## single Mo adatom on Mo(110) with 25% of the surface-layer atoms replaced by W
RPBE results
remark: the same calculation in r2SCAN+rVV10 missed its lab check on metal adatoms; the added element's arrangement is assumed
adsorption energy from the free atom (negative if bound): -4.764 eV